Q: What does LAK give for YNiAl2 in No. 63 (r2SCAN structure, axes a < c < b)?
A: The areal ballistic conductance for transport normal to the (001) plane is 0.300 ×10¹⁵ S/m², the areal ballistic conductance for transport normal to the (100) plane is 0.523 ×10¹⁵ S/m², the areal ballistic conductance for transport normal to the (010) plane is 0.345 ×10¹⁵ S/m², the areal ballistic conductance for transport normal to the (110) plane is 0.516 ×10¹⁵ S/m², the areal ballistic conductance for transport normal to the (101) plane is 0.483 ×10¹⁵ S/m² and the areal ballistic conductance for transport normal to the (011) plane is 0.359 ×10¹⁵ S/m².

Task: estimate the LAK with a full core hole on r²SCAN geometries result for the mean spectrum of 8 random O atoms in amorphous In-Ga-Zn-O (In:Ga:Zn = 10:1:1) (defect-free, quenched sample 1, 1 eV broadening, energy scale calibrated to ZnO's measured peak) (remark: such values missed their lab check; a learned potential made the glass).
Answer: O K-edge absorption onset at a cross section of 0.25 Mb 531.41 eV, center of gravity of the O K-edge absorption from 528 to 548 eV 538.26 eV, O K-edge NEXAFS peak position (1st of 2) 533.3 eV and O K-edge NEXAFS peak energy (2nd peak out of 2) 538.2 eV

Q: What does r²SCAN+rVV10 give for the reaction B-O + H2O → B-OH + H-O of one molecule with one B-O bond in B-doped silica glass with B/Si = 4/15 (simulated as Si30B8O72) (at one 1.37 Å bond picked for a low transition state, with the attacked B bonded to 3 O, and the leaving O to 1 B and 1 Si at an angle of 124° to the bond, before the molecule comes) (remark: the glass is a bond-switching model)?
A: The atoms-in-molecules (AIM) charge on the B undergoing attack is 2.43 e and the partial charge (Bader) on the leaving O is -1.62 e.

Q: What does rev-vdW-DF2 give for the band of the Ge-Si stretch of SiH bonded to two Cl and Ge (one mode per cell) at the reacting site after the step SiH2Cl2(g) → SiHCl2* + H* (at two bonded surface atoms (bare Ge and bare Ge)) on Ge(110) with adsorbed H covering the rest of the surface (1.4 nm² cell) (remark: not checked against measurements; the product may have lower forms)?
A: The infrared band strength per cell for out-of-plane polarisation is 0.4 km/mol.

Q: What does LC-ωPBE-D3(BJ)/SMD//B3LYP-D4 with no outer waters give for the aqueous conversion of [Ce(SO4)(H2O)7]⁺ (dodecahedral, doublet, ligand bound by 1 sulfuryl O) to [Ce(SO4)(H2O)8]⁺ (tricapped trigonal prismatic, doublet, ligand bound by 1 sulfuryl O) (balanced by liquid water; ligand, in any protonation state: sulfate) (remark: not checked against measurements)?
A: The standard Gibbs free energy change at 25 °C is 10.4 kJ mol⁻¹.

Q: What does RPBE//rev-vdW-DF2 give for an adsorbed O atom on Ru(10-15) in the presence of preadsorbed ethylcyclopentadienyl (1.8 nm⁻²) (1.69 nm² cell) (remark: the same calculation in rev-vdW-DF2 missed its lab check on clean surfaces)?
A: The formation energy w.r.t. H2O(g) + H2(g) is -0.51 eV.

Task: estimate the r²SCAN + T-matrix and Boltzmann transport result for a boron dopant on an oxygen site in magnesium monoxide in No. 225 (charge +3, B relaxed off the site, like an interstitial beside a vacancy, no free-carrier scattering, 1e20 defects/cm³) (remark: this method missed its lab check on dopants that give free carriers).
Answer: mean phonon-defect scattering rate at 2 THz (mass perturbation only) 0.0037 ns⁻¹, mean phonon-defect scattering rate at 3 THz (mass perturbation only) 0.017 ns⁻¹, mean phonon-defect scattering rate at 4 THz (mass perturbation only) 0.051 ns⁻¹, mean phonon-defect scattering rate at 6 THz (mass perturbation only) 0.20 ns⁻¹, mean phonon-defect scattering rate at 8 THz (mass perturbation only) 0.28 ns⁻¹ and mean phonon-defect scattering rate at 12 THz (mass perturbation only) 10 ns⁻¹

Q: What does DFT-LDA give for polar orthorhombic (Pca21) ZrO2 with Gd on 6.25% of the cation sites, Si on 3.12% of the cation sites and compensating vacancies on 1.56% of the O sites (stress-free, one quasi-random Zr29Gd2SiO63 cell, single domain, axis 1 the long one and 3 along the polarization as counted from fluorite) (remark: not checked against measurements)?
A: The second-order elastic constant C11 is 349 GPa, the second-order elastic constant C22 is 380 GPa, the second-order elastic constant C33 is 377 GPa, the second-order elastic constant C23 is 136 GPa, the second-order elastic constant C13 is 132 GPa and the second-order elastic constant C12 is 151 GPa.